formula	symmetry	system	method	remark	result
aluminum zirconium carbide Al4Zr2C5	R-3m, No. 166	+1.5% uniaxial strain along [1-100]	SevenNet-0 (machine-learned potential)	-	energy relative to the unstrained cell 2.272 meV/atom; uniaxial stress, positive in tension 3.998 GPa
tungsten molybdenum oxide W3MoO12	I4mm, No. 107	-1% biaxial strain in the (110) plane	r2SCAN	doubtful	electron effective mass 0.27 m_e